compound; symmetry; theory; formation energy [eV per atom]
AsSbS3; C2/m; r2SCAN+D3(BJ); -0.25